First-principles data

Within SCAN, anatase HfO2 in I41/amd (remark: doubtful: it includes the strain energy of another functional's geometry) is found to have a total-energy difference E − E_Pca21 of 8.92 meV atom⁻¹.
rutile-type zirconia in P4$_2$/mnm was studied in GGA-PBE, where its total-energy difference E − E_Pca21 equals 19.03 meV atom⁻¹.